Computed values

DFT-r2SCAN gives hexagonal AgLaMg(10-10) surface (P-62m) (La termination above Ag) a surface energy of 1.04 J/m2.
r2SCAN+rVV10 gives the (010) surface of Cs3NaPt2(CN)8·3H2O (C2/c) (ending in Cs (out of CsH2) over Pt2C8N6, 2 N, 2 H (out of CsH2) and 4 H) a surface energy of 0.24 J/m2.
DFT-r2SCAN predicts that orthorhombic Co2InY2(110) surface (Cmmm) (Y termination above Co) has a surface energy of 1.41 J/m2.
DFT-r2SCAN predicts that monoclinic In4Sr3Zn2(100) surface (C2/m) (half a plane of Sr termination above In) has a surface energy of 0.64 J/m2.